Calculated properties

1. HfSSe (P63mc), uniaxial [1-100] strain of -0.75%: GW (G₀W₀@r2SCAN) calculated Eg^dir 2.568 eV
2. F2O6P2Ti (P-3m1): r2SCAN+D3(BJ) calculated Eg^dir 2.818 eV
3. AgClH2O (Pmma), -2% equibiaxial strain in (001): HSE calculated Eg^dir 2.950 eV, median optical excitation energy 10.38 eV
4. BaCdSeTe (R3m), constrained to the BaSrSeTe lattice: HSE calculated Eg^dir 1.745 eV
5. Co4MgS8Zn (F-43m), -2% equibiaxial strain in (111): TASK calculated Eg^dir 1.172 eV
6. PtS4Zr (P2/m), uniaxial [001] strain of -1%: evGW0@r2SCAN calculated Eg^dir 1.954 eV
7. HfO16Ti7 (P1): HSEsol calculated Eg^dir 3.859 eV
8. zinc-blende BeS (F-43m), -0.75% biaxial strain in the (111) plane: optPBE-vdW calculated Eg^dir 5.625 eV